Calculated properties

CoNiHf3Si4 (Cm)
functional: PET-OMat-S (machine-learned potential)
average volume per atom: 15 Å³ per atom

AgCuAl2Se4 (I-42m)
functional: r2SCAN+D4
average volume per atom: 23 Å³ per atom